First-principles data

Calculations on Ge replacing Si (9-fold site) in tetragonal pentatantalum trisilicide (16.7% Ge doping) with PBE yield a unit-cell edge length a of 6.578 Å, a lattice constant c of 11.98 Å, an avg. dopant–NN distance (9 neighbors) of 2.634 Å and a relative change in volume per atom of 0.844 %.
Calculations on AlTa3C2 (space group #194) with r²SCAN yield a unit-cell edge length a of 3.091 Å and a lattice constant c of 19.20 Å. In the lab, it shows a = 3.09, c = 19.16 Å.